When the reaction Si-O + NH3 → Si-NH2 + H-O of one molecule with one Si-O bond in amorphous phase of TiSi2O6 (lowest of all such bonds tested) is calculated with r2SCAN on r2SCAN+rVV10 geometries (remark: barely checked against measurements; a learned potential made the glass; probably about 0.2 eV too low, to judge by coupled cluster on molecules; the search is unsure in glasses with a metal), the barrier height ΔE‡ relative to the infinitely separated molecule and glass is 0.06 eV.
When a Br interstitial (Br_i) in tetragonal AlN2Ti in I41/amd (another low-energy site, Br kicks out an N and takes its site, Br next to 3 Al, 3 Ti and 11 N, host N displaced off lattice sites, 0.10 Å from the nearest ideal N site) is calculated with PBEsol on rescaled r2SCAN geometries (remark: not checked against measurements; the small cell strains the interstitial, raising its energy), the energy relative to r2SCAN's most stable site (Br next to 3 Al, 3 Ti and 8 N, host N displaced off the lattice sites), without zero-point energy is 0.03 eV.
When heavily cerium-doped In2O3 (Ia-3) with 6.25% indium-site substitution (1.9×10²¹ cm⁻³) (neutral dopant in a periodic supercell, site coordinated by 6 O, undoped r2SCAN lattice parameters, site symmetry 2, without SOC) is calculated with HSE06 on r2SCAN geometries (remark: not checked against measurements; another form is close in energy, and other methods may prefer it; dopant states pin the Fermi level, so the carrier count is an estimate), the mean energy of the majority-spin Ce f level in the conduction band (above the valence band edge) is 3.46 eV, the bottom of the majority-spin Ce f level in the conduction band (above the valence band edge) is 3.46 eV, the top of the majority-spin Ce f level in the conduction band (above the valence band edge) is 3.46 eV, the filling of the majority-spin Ce f level in the conduction band is 100 % and the share on Ce of the majority-spin Ce f level in the conduction band is 98 %.
We ran r2SCAN+rVV10 on an interstitial O atom close to the interface of amorphous SiO2 with single-layer MoS2 (0.1 Å into the monolayer MoS2 from interface 1, bonded to 1 S at charge 0, bonded to 1 S at charge -2, Fermi level at the VBM of monolayer MoS2, against O2 molecules) (remark: one site in one model; not checked against measurements) and found that its formation energy (q = 0) is -0.81 eV.
When SiHI2(ads) on Si-terminated t-WSi2(112) (I precoverage = 5.6 nm⁻²) (in-plane cell area 1.24 nm²) is calculated with rev-vdW-DF2 (remark: this method missed its lab check on clean surfaces; the surface itself rearranges; the layer rearranges into a higher form than its reference, and a lower one may exist; an adsorbed state may be short-lived; the layer has a lower arrangement that the search missed; may include a further rebuilding of the surface), the adsorption energy relative to that on the clean surface (positive = destabilized) is 1.40 eV.
We ran rev-vdW-DF2 on ZrBr(ad) → Zr(ad) + Br(ad) on the Al-terminated D0₂₃ ZrAl3(110) slab (remark: this method missed its lab check) and found that its forward activation barrier from the adsorbed reactant is 1.14 eV.
When the reaction Ga(C2H5)* + F* + Zn(C2H5)2(g) → Ga(C2H5)2* + ZnF(C2H5)(g) at a top Ga atom (originally bonded to 6 F) on sixfold-coordinated site on GaF3(01-12) (surface area of 2.01 nm² per cell) is calculated with ωB97M-V//r2SCAN+rVV10 (remark: not checked against measurements; a state may be metastable), the reaction energy of ligand uptake is 1.36 eV.
When a cluster of 4 Fe atoms on a MoTe2 monolayer (lowest total energy among the structures sampled, no cluster-surface reaction) is calculated with HSE06+D3(BJ)//r2SCAN+rVV10 (remark: the same calculation in r2SCAN+rVV10 missed its lab check; rests on an intact structure that is metastable against reacting with the surface; the program warned about an electronic state; the flat form isn't level), the E_b/n relative to isolated gas-phase atoms (positive = bound) is 1.80 eV and the fragmentation energy into adsorbed clusters of 2 and 2 atoms is 0.35 eV.
We ran HISS on a Be substitutional on Zr (BeZr) in monoclinic zirconia in P21/c (N↑ − N↓ equivalent to 1 μB at q = -1 and 0 μB at q = -2) (remark: it has rearranged away from the named sites; one charge is never the lowest (negative U); the host also self-traps holes; such barriers missed their lab check, and real ones can be far lower) and found that its ΔE_b for h⁺ capture (Marcus), initial charge state -2 is 0.00 eV.
When a Si interstitial (Si_i) in hexagonal hafnium in P63/mmc is calculated with r²SCAN, the local magnetic moment on Si is 0 μ_B, the relaxation volume is 23.2 Å3 and the shortest silicon-hafnium distance is 2.49 Å.
We ran RPBE//rev-vdW-DF2 on the decomposition of CH2CO* into CH2C* and O* over Ni/Si-terminated NiSi(010) (lattice constants ordered b < a < c) (remark: not checked against measurements) and found that its reaction energy relative to isolated adsorbed species, without coadsorbate interactions is -0.81 eV.
We ran ωB97X-D3(BJ) on gaseous Cu(Me-amd)2 (name: bis(N,N'-dimethylacetamidinato)copper) and found that its distance from central Cu to ligand N is 2.002 Å, its θ_min(N–Cu–N) is 66 deg and its maximum N-Cu-N angle is 180 deg.